DFT results

BaPdGe$_{3}$(100) surface [I4mm, #107], d$_{slab}$ = 6.8 Å / HSE12s / theoretical E$_{g}$ 0.00 eV
Nb$_{2}$MoCo(110) surface [Fm-3m, #225], d$_{slab}$ = 4.4 Å / HSE06 / theoretical E$_{g}$ 0.00 eV
MnGaSi(110) surface [I4/mmm, #139], d$_{slab}$ = 8.3 Å / PBEsol+DMFT / theoretical E$_{g}$ 0.00 eV
Nb$_{3}$WMo$_{2}$(100) surface [Cmmm, #65], d$_{slab}$ = 9.0 Å / r2SCAN / theoretical E$_{g}$ 0.00 eV
CaRuCoSi$_{2}$(100) surface [I-4m2, #119], d$_{slab}$ = 12.0 Å / HSEsol / theoretical E$_{g}$ 0.00 eV
RaZnPF(101) surface [P4/nmm, #129], d$_{slab}$ = 7.6 Å / HSEsol+SOC / theoretical E$_{g}$ 1.78 eV
SrCo2P4 [I4/mmm] / PBEsol+DMFT / theoretical E$_{g}$ 0.00 eV
Cs$_{2}$TlCl$_{5}$(100) surface [I4mm, #107], d$_{slab}$ = 15.4 Å / SOGGA / theoretical E$_{g}$ 2.49 eV
TaAu5, (10-10) film, about 13 Å thick ({11-20} on the underlying hexagonal axes), with Hg for the outermost Au / HSE06 / theoretical E$_{g}$ 0.00 eV
Sc$_{2}$TiRu$_{3}$Si$_{3}$(010) surface [Amm2, #38], d$_{slab}$ = 11.6 Å / r2SCAN / theoretical E$_{g}$ 0.00 eV
Y$_{4}$RuNi$_{3}$(110) surface [P4/mmm, #123], d$_{slab}$ = 4.7 Å / r2SCAN+rVV10 / theoretical E$_{g}$ 0.00 eV
Rb2NaLiCu2As2 [Pm] / M11 / theoretical E$_{g}$ 5.57 eV
Mg3Zr4, (101) film, about 9 Å thick ({771} on the underlying cubic axes), with In for the outermost Mg / r2SCAN / theoretical E$_{g}$ 0.00 eV
Pd$_{4}$Si, thin (101)-oriented layer, around 9 Å in thickness / r2SCAN / theoretical E$_{g}$ 0.00 eV
Ti$_{2}$Nb$_{2}$C$_{3}$N(11-20) surface [R-3m, #166], d$_{slab}$ = 7.7 Å / r2SCAN+SOC / theoretical E$_{g}$ 0.00 eV
HfTiVSe$_{6}$ [Cm, #8], freestanding sheet, 1L nanosheet / HISS / theoretical E$_{g}$ 0.00 eV
Sr$_{2}$SiF$_{8}$(001) surface [C2/m, #12], d$_{slab}$ = 8.7 Å / sX-LDA / theoretical E$_{g}$ 7.69 eV
La$_{2}$PtGa(010) surface [P2$_{1}$/m, #11], d$_{slab}$ = 8.6 Å / HSE06 / theoretical E$_{g}$ 0.00 eV
Au2BrI [P42cm] / HISS / theoretical E$_{g}$ 2.58 eV
Zr$_{6}$C$_{3}$O$_{2}$ [C2/m, #12] / HSE06 / theoretical E$_{g}$ 0.00 eV
BiAlTe$_{3}$(010) surface [P2$_{1}$/m, #11], d$_{slab}$ = 12.4 Å / HISS+SOC / theoretical E$_{g}$ 1.18 eV
VFe4Pt5 [P4/mmm] / HISS / theoretical E$_{g}$ 0.00 eV
Sc$_{2}$PtNiZn$_{4}$ [Amm2, #38] / HSE06 / theoretical E$_{g}$ 0.00 eV
KNaSr$_{2}$Br$_{6}$ [R3, #146] / PBEsol / theoretical E$_{g}$ 4.46 eV